Relaxed structures from a DFT study of gaseous Hf(iPr)(NMe2)3; name: tris(dimethylamido)(isopropyl)hafnium

They can include metastable forms and fragments. An ion may have rearranged or come apart. Learned potentials proposed many of the starting structures.

The neutral form of Hf(iPr)(NMe2)3 (9 C, 25 H, 1 Hf and 3 N atoms, singlet), relaxed in ωB97X-D3(BJ):
38
pbc="F F F"
Hf -0.105 0.116 0.202
C 0.022 -2.377 -1.808
C 0.91 -1.645 -0.793
C 2.244 -1.231 -1.43
H 0.546 -3.223 -2.294
H -0.304 -1.702 -2.621
H -0.889 -2.789 -1.342
H 1.137 -2.354 0.03
H 2.909 -0.719 -0.711
H 2.806 -2.097 -1.831
H 2.089 -0.542 -2.279
C 1.428 -0.368 2.629
N 1.179 0.695 1.673
C 1.935 1.896 1.938
H 1.16 -0.075 3.663
H 2.488 -0.69 2.631
H 0.825 -1.264 2.382
H 3.028 1.712 1.907
H 1.702 2.669 1.19
H 1.702 2.318 2.936
C -2.349 -0.76 2.306
N -1.867 -0.573 0.957
C -2.837 -0.948 -0.055
H -1.582 -0.453 3.034
H -2.606 -1.819 2.51
H -3.257 -0.158 2.506
H -2.423 -0.792 -1.069
H -3.766 -0.347 0.013
H -3.121 -2.017 0.011
C 0.867 2.13 -1.702
N -0.374 1.554 -1.217
C -1.545 2.129 -1.839
H 1.012 1.962 -2.788
H 0.92 3.222 -1.52
H 1.736 1.674 -1.191
H -1.553 1.966 -2.935
H -2.461 1.68 -1.425
H -1.606 3.222 -1.67

The cation of Hf(iPr)(NMe2)3 (9 C, 25 H, 1 Hf and 3 N atoms, charge +1, doublet), relaxed in ωB97X-D3(BJ):
38
pbc="F F F"
Hf -0.091 0.084 0.165
C 0.174 -2.375 -1.773
C 1.192 -1.816 -0.832
C 2.379 -1.065 -1.346
H 0.645 -3.189 -2.361
H -0.168 -1.63 -2.513
H -0.69 -2.814 -1.254
H 1.308 -2.324 0.139
H 2.871 -0.46 -0.568
H 3.137 -1.8 -1.687
H 2.134 -0.437 -2.216
C 1.313 -0.217 2.607
N 1.116 0.804 1.581
C 1.79 2.055 1.88
H 0.933 0.104 3.593
H 2.378 -0.486 2.715
H 0.768 -1.149 2.346
H 2.884 1.916 1.946
H 1.582 2.801 1.1
H 1.444 2.47 2.843
C -2.229 -0.958 2.298
N -1.742 -0.722 0.948
C -2.728 -1.054 -0.076
H -1.476 -0.659 3.04
H -2.468 -2.025 2.455
H -3.145 -0.373 2.493
H -2.331 -0.851 -1.089
H -3.651 -0.458 0.034
H -3.003 -2.124 -0.043
C -1.679 1.904 -1.957
N -0.493 1.422 -1.267
C 0.708 2.175 -1.625
H -1.851 2.973 -1.742
H -1.579 1.791 -3.051
H -2.57 1.349 -1.632
H 0.602 3.249 -1.391
H 1.588 1.808 -1.062
H 0.944 2.079 -2.699

The anion of Hf(iPr)(NMe2)3 (9 C, 25 H, 1 Hf and 3 N atoms, charge -1, doublet), relaxed in ωB97X-D3(BJ):
38
pbc="F F F"
Hf 0.143 0.263 0.246
C 0.03 -2.058 -2.057
C 0.968 -1.497 -0.987
C 2.268 -0.979 -1.616
H 0.482 -2.888 -2.646
H -0.255 -1.276 -2.783
H -0.91 -2.447 -1.622
H 1.231 -2.314 -0.284
H 2.97 -0.605 -0.848
H 2.808 -1.75 -2.208
H 2.067 -0.136 -2.304
C 1.264 -1.211 2.503
N 1.531 0.03 1.82
C 2.66 0.716 2.373
H 1.052 -1.072 3.589
H 2.1 -1.945 2.424
H 0.372 -1.711 2.075
H 3.604 0.124 2.298
H 2.82 1.666 1.839
H 2.529 0.956 3.456
C -2.461 1.335 1.513
N -1.747 0.132 1.176
C -2.491 -1.057 1.475
H -1.859 2.223 1.249
H -2.699 1.41 2.6
H -3.429 1.425 0.966
H -1.92 -1.955 1.178
H -3.467 -1.103 0.933
H -2.731 -1.162 2.559
C 0.208 2.556 -2.067
N -0.445 1.465 -1.397
C -1.697 1.136 -2.035
H 0.445 2.322 -3.133
H -0.414 3.483 -2.082
H 1.154 2.802 -1.558
H -1.574 0.839 -3.103
H -2.19 0.295 -1.516
H -2.415 1.989 -2.027

The neutral form of Hf(iPr)(NMe2)2 (7 C, 19 H, 1 Hf and 2 N atoms, doublet), relaxed in ωB97X-D3(BJ):
29
pbc="F F F"
Hf -0.001 -0.188 0.293
C 1.645 1.592 -1.623
C 1.82 0.217 -0.956
C 2.36 -0.822 -1.943
H 2.598 1.991 -2.021
H 1.245 2.358 -0.933
H 0.945 1.536 -2.474
H 2.571 0.329 -0.139
H 1.671 -0.959 -2.795
H 3.336 -0.526 -2.375
H 2.5 -1.811 -1.474
C -1.088 -2.335 -1.44
N -1.392 -1.567 -0.246
C -2.656 -1.933 0.352
H -1.025 -3.421 -1.23
H -0.114 -2.03 -1.862
H -1.846 -2.188 -2.233
H -3.504 -1.765 -0.341
H -2.677 -3 0.649
H -2.846 -1.336 1.258
C 0.703 2.165 2.088
N -0.305 1.169 1.775
C -1.479 1.281 2.614
H 0.332 3.196 1.928
H 1.041 2.09 3.14
H 1.594 2.033 1.45
H -2.221 0.509 2.35
H -1.975 2.265 2.502
H -1.234 1.151 3.687

The cation of Hf(iPr)(NMe2)2 (7 C, 19 H, 1 Hf and 2 N atoms, charge +1, singlet), relaxed in ωB97X-D3(BJ):
29
pbc="F F F"
Hf 0.055 -0.07 0.255
C 0.967 1.087 -1.774
C 1.862 0.15 -0.929
C 2.691 -0.82 -1.765
H 1.454 2.018 -2.1
H 0.06 1.522 -1.23
H 0.553 0.58 -2.66
H 2.531 0.779 -0.308
H 2.057 -1.455 -2.408
H 3.397 -0.295 -2.429
H 3.282 -1.489 -1.121
C -0.957 -2.137 -1.396
N -1.411 -1.294 -0.289
C -2.782 -1.567 0.119
H -0.998 -3.208 -1.136
H 0.098 -1.909 -1.651
H -1.557 -1.972 -2.307
H -3.48 -1.399 -0.719
H -2.893 -2.612 0.453
H -3.079 -0.908 0.947
C 0.934 2.053 2.289
N -0.11 1.146 1.816
C -1.332 1.216 2.615
H 0.589 3.101 2.257
H 1.223 1.816 3.327
H 1.836 1.973 1.66
H -2.09 0.516 2.226
H -1.764 2.23 2.592
H -1.134 0.946 3.666

The anion of Hf(iPr)(NMe2)2 (7 C, 19 H, 1 Hf and 2 N atoms, charge -1, singlet), relaxed in ωB97X-D3(BJ):
29
pbc="F F F"
Hf 0.163 -0.569 0.331
C 2.609 1.386 -0.717
C 2.113 -0.059 -0.659
C 2.32 -0.789 -1.99
H 3.676 1.464 -1.021
H 2.51 1.9 0.255
H 2.026 1.977 -1.447
H 2.705 -0.613 0.12
H 1.728 -0.321 -2.799
H 3.379 -0.79 -2.326
H 2.004 -1.848 -1.932
C -2.509 -1.881 0.312
N -1.495 -1.384 -0.589
C -1.842 -1.533 -1.975
H -3.471 -1.328 0.205
H -2.172 -1.774 1.361
H -2.728 -2.959 0.163
H -1.99 -2.598 -2.263
H -2.781 -0.994 -2.236
H -1.042 -1.124 -2.615
C 0.572 1.456 2.546
N -0.416 0.917 1.645
C -1.709 1.534 1.781
H 0.769 2.537 2.36
H 0.28 1.352 3.612
H 1.53 0.916 2.433
H -2.418 1.1 1.056
H -1.675 2.63 1.593
H -2.138 1.396 2.799
